{"formula": "MoNb3N4", "sg": "P-6m2", "xc": "DFT (r2SCAN)", "net spin moment [μB per atom]": 0.00}
{"formula": "TaHfSi2AsSe", "sg": "P4mm", "xc": "DFT-PBEsol", "net spin moment [μB per atom]": 0.00}
{"formula": "Ga12Sc7La12SbO48", "sg": "R-3", "xc": "DFT (r2SCAN)", "net spin moment [μB per atom]": 0.00}
{"formula": "AlTlF6", "sg": "Fm-3m", "xc": "DFT (r2SCAN)", "net spin moment [μB per atom]": 0.00}
{"formula": "Nb3ScN3", "sg": "Pm-3m", "xc": "DFT (r2SCAN)", "net spin moment [μB per atom]": 0.00}
{"formula": "RhTaGe", "sg": "F-43m", "xc": "r²SCAN+rVV10", "net spin moment [μB per atom]": 0.00}
{"formula": "VTiC2", "sg": "R-3m", "xc": "DFT-PBEsol", "net spin moment [μB per atom]": 0.00}
{"formula": "CsSc2Te4", "sg": "P2/m", "xc": "DFT (r2SCAN)", "net spin moment [μB per atom]": 0.00}
{"formula": "mercury sulfide", "sg": "Pnma", "xc": "r²SCAN+rVV10", "net spin moment [μB per atom]": 0.00}
{"formula": "Zr4N5", "sg": "C2/m", "xc": "DFT-PBEsol", "net spin moment [μB per atom]": 0.00}
{"formula": "MnSc2N2", "sg": "I4/mmm", "xc": "DFT (r2SCAN)", "remark": "the magnetic order is undecided", "net spin moment [μB per atom]": 0.00}
{"formula": "Al3FeN4", "sg": "P6_3mc", "xc": "DFT-PBEsol", "net spin moment [μB per atom]": 0.00}
{"formula": "germanium diselenide", "sg": "P-3m1", "xc": "r²SCAN+rVV10", "net spin moment [μB per atom]": 0.00}
{"formula": "InTiGePSe6", "sg": "R3", "xc": "optB88-vdW", "net spin moment [μB per atom]": 0.00}
{"formula": "Bi2RbCs", "sg": "P2_12_12_1", "xc": "DFT (r2SCAN)", "net spin moment [μB per atom]": 0.00}
{"formula": "Mn3Fe3Ge2Te2", "sg": "C2/m", "xc": "DFT (r2SCAN)", "net spin moment [μB per atom]": 0.91}